| Compound | Symmetry | System | Functional | Remark | Result |
|---|---|---|---|---|---|
| Rb4Te3Se | Pm, no. 6 | (001) plane strained biaxially by +3% | r²SCAN | - | hole eff. mass (directional harmonic avg.) 0.718 m_e; E_strain 4.905 meV per atom; mean biaxial stress (tension positive) 0.634 GPa |
| germanium diiodide | P63mc, no. 186 | - | PBEsol | - | hole eff. mass (directional harmonic avg.) 1.357 m_e |
| spinel zinc gallate | Fd-3m, no. 227 | +1.6% axial strain along [001] at fixed cross-section | PBEsol+U | doubtful | hole eff. mass (directional harmonic avg.) 1.703 m_e |
| AlSrGeH | P3m1, no. 156 | - | rev-vdW-DF2 | - | hole eff. mass (directional harmonic avg.) 1.170 m_e |
| Sn3MgO4 | P4mm, no. 99 | P = 0.5 GPa | r²SCAN+D3(BJ) | - | hole eff. mass (directional harmonic avg.) 0.933 m_e |
| HgCdBe6Se8 | F-43m, no. 216 | - | r²SCAN | - | hole eff. mass (directional harmonic avg.) 0.385 m_e; median optical transition energy 6.388 eV |
| Ba9Te2SeC9 | P-62m, no. 189 | - | r²SCAN | - | hole eff. mass (directional harmonic avg.) 1.651 m_e |
| MnMg2As2O8 | P-1, no. 2 | - | AM05 | doubtful | hole eff. mass (directional harmonic avg.) 4.463 m_e |
| VNbZnO6 | Cm, no. 8 | - | PBEsol | - | hole eff. mass (directional harmonic avg.) 1.523 m_e |
| AlGaTa2O8 | Cm | - | r²SCAN | doubtful | hole eff. mass (directional harmonic avg.) 2.903 m_e |
| Ag2TeCl6 | R3 | R3 order with 33% unlike pairs | LDA | - | hole eff. mass (directional harmonic avg.) 1.167 m_e |
| SnPb4Se3Te2 | R-3m, no. 166 | - | r²SCAN+rVV10 | doubtful | hole eff. mass (directional harmonic avg.) 0.103 m_e |